{"formula": "TaH2", "sg": "Fm-3m", "xc": "r²SCAN", "electronic density of states at the Fermi level N(EF) [per eV per atom]": 0.34}